Simulation summary

Task: estimate the PET-OMat-S+D3(BJ) (machine-learned potential) result for Sb substituting for Mo (site 3 of 3) in WMo3S7Te (P3m1) (1 in 9).
Answer: substitutional energy 4.01 eV

Q: What does PET-OMat-S+D3(BJ) (machine-learned potential) give for the In_{Ga} defect (next to 1 Ga and 3 Se) in Ga2SeS (P-6m2) (substitution level 1/16)?
A: The substitutional energy is 0.40 eV.

Q: What does AM05 give for the In_{C} defect in CSi7 (Pmm2) (substitution level 1/4) (remark: doubtful: it includes the strain energy of another functional's geometry)?
A: The substitutional energy is 0.16 eV.

Task: estimate the r2SCAN+rVV10 result for the Mg_{Si} defect (site 2 of 5) in SnSi5 (P3m1) (substitution level 1/20).
Answer: substitutional energy 1.51 eV

Task: estimate the PBEsol result for the O_{N} defect (site 1 of 8) in Si5GeN8 (Pm) (substitution level 1/16) (remark: doubtful: it includes the strain energy of another functional's geometry).
Answer: substitutional energy 0.07 eV

Task: estimate the PBE+D3(BJ) result for In substituting for W in WVS4 (P-6m2) (1 in 4).
Answer: substitutional energy 5.46 eV

Q: What does PBE give for Bi substituting for Se in WVS2Se2 (P-6m2) (1 in 8) (remark: doubtful: it includes the strain energy of another functional's geometry)?
A: The substitutional energy is 1.69 eV.

Task: estimate the PBE+rVV10L result for Br substituting for Te in Ga4TeSeS2 (P3m1) (1 in 4) (remark: doubtful: it includes the strain energy of another functional's geometry).
Answer: substitutional energy -0.15 eV

Q: What does PBE give for the Si_{C} defect (site 1 of 2) in HfMoC (P31m) (substitution level 1/9) (remark: doubtful: it includes the strain energy of another functional's geometry)?
A: The substitutional energy is 2.52 eV.

Q: What does PET-OMat-S+D3(BJ) (machine-learned potential) give for the Bi_{Sb} defect in Na3Sb (Cmcm) (1-in-8 doping, with -1.2% equibiaxial strain parallel to (11-20))?
A: The substitutional energy is 0.28 eV.

Q: What does PBE give for the S_{N} defect (site 3 of 8) in Ge3Si3N8 (Pm) (substitution level 1/16) (remark: doubtful: it includes the strain energy of another functional's geometry)?
A: The substitutional energy is 3.92 eV.

Q: What does r²SCAN give for O substituting for N (next to 3 Sn) in Sn3Ge3N8 (R3) (1 in 16) (remark: doubtful: it includes the strain energy of another functional's geometry)?
A: The substitutional energy is -1.80 eV.

Q: What does PET-OMat-S (machine-learned potential) give for the Cl_{Te} defect in alpha-MoTe2 (substitution level 1/16) (remark: doubtful: it includes the strain energy of another functional's geometry)?
A: The substitutional energy is 0.18 eV.

Task: estimate the PBEsol result for the Nb_{Zr} defect in HfZr2N3 (P-3m1) (substitution level 1/8).
Answer: substitutional energy 1.50 eV

Task: estimate the PBE+D3(BJ) result for the W_{Mo} defect in NbMoSe4 (P-6m2) (substitution level 1/4).
Answer: substitutional energy 0.36 eV

Q: What does PBEsol give for the In_{Cd} defect in MgCdSn2O6 (R3) (substitution level 1/4)?
A: The substitutional energy is -0.16 eV.

Task: estimate the PET-MAD-S 1.6 (machine-learned potential) result for the Cu_{Hg} defect in ZnHgSSe (Pmm2) (substitution level 1/8).
Answer: substitutional energy 0.14 eV

Q: What does rSCAN give for the Mg_{Ga} defect (site 2 of 5) in Ga5P4As (Cm) (substitution level 1/15) (remark: doubtful: it includes the strain energy of another functional's geometry)?
A: The substitutional energy is 0.65 eV.

Q: What does PBE+D3 give for O substituting for N in w-BN (P63mc) (1 in 18) (remark: doubtful: it includes the strain energy of another functional's geometry)?
A: The substitutional energy is 3.42 eV.

Task: estimate the LAK result for the Zn_{Al} defect (next to 8 Al and 4 Cu) in Al2Cu (P2/m) (substitution level 1/24) (remark: doubtful: it includes the strain energy of another functional's geometry).
Answer: substitutional energy 0.15 eV

Q: What does r2SCAN+rVV10 give for the Se_{C} defect in Ti2HfCN2 (I4/mmm) (substitution level 1/5) (remark: doubtful: it includes the strain energy of another functional's geometry)?
A: The substitutional energy is 3.67 eV.

Q: What does PBE+D3(BJ) give for the Cr_{Mo} defect (site 1 of 3) in WMo3S2Se6 (Cm) (substitution level 1/6) (remark: doubtful)?
A: The substitutional energy is 0.75 eV.

Task: estimate the PET-OMat-S (machine-learned potential) result for the Ba_{K} defect in KLaTi2O6 (P4/mmm) (substitution level 1/4).
Answer: substitutional energy -1.93 eV

Q: What does PBE give for the Ni_{Co} defect (next to 6 Co, 1 Ge and 6 Si) in Co4GeSi3 (R3) (substitution level 1/16) (remark: doubtful: it includes the strain energy of another functional's geometry)?
A: The substitutional energy is 0.05 eV.

Task: estimate the PET-MAD-S 1.6 (machine-learned potential) result for the W_{Mo} defect in beta-MoSi2 (P6_222) (substitution level 1/9).
Answer: substitutional energy 0.63 eV

Q: What does PBE give for the Mg_{Ag} defect (next to 3 Br and 3 Cl) in Ag3ClBr2 (P-3m1) (substitution level 1/12)?
A: The substitutional energy is -1.67 eV.

Task: estimate the r²SCAN result for the Sn_{Ga} defect in CuGaS2 (R-3m) (substitution level 1/7).
Answer: substitutional energy 0.48 eV

Task: estimate the r2SCAN+D3(BJ)-ATM result for the F_{O} defect in rutile IrO2 (substitution level 1/16).
Answer: substitutional energy 0.15 eV

Task: estimate the AM05 result for the Sb_{Ge} defect in WGeSi (I4mm) (substitution level 1/9) (remark: doubtful: it includes the strain energy of another functional's geometry).
Answer: substitutional energy 1.60 eV

Task: estimate the MACE-MPA-0 (machine-learned potential) result for the Sn_{Al} defect (site 2 of 2) in InGaAl2Sb4 (P1) (substitution level 1/8).
Answer: substitutional energy 0.56 eV

Q: What does MACE-MPA-0+D3(BJ) (machine-learned potential) give for the S_{I} defect in zincblende CuI (substitution level 1/16)?
A: The substitutional energy is -0.03 eV.

Task: estimate the SevenNet-l3i5 (machine-learned potential) result for the Li_{Ni} defect (site 2 of 3) in Ni3CuAl4 (P4/mmm) (substitution level 1/12).
Answer: substitutional energy 0.83 eV